| Formula | Symmetry | Functional | Remark | Barrier to splitting gaseous CO2 by a learned potential, which relaxed the structures [eV] | Barrier to splitting adsorbed CO2 by a learned potential, which relaxed the structures [eV] | Transition-state energy for splitting CO2 by a learned potential, which relaxed the structures [eV] | Energy of CO2's fragments side by side by a learned potential, which relaxed the structures [eV] |
|---|---|---|---|---|---|---|---|
| Bi2Ni2O4ThY2(105) surface | I4/mmm | PET-MAD, on structures that it relaxed and DFT didn't | on (105), C next to Y, O to Bi and Y | 0.93 | 1.73 | 0.93 | 0.59 |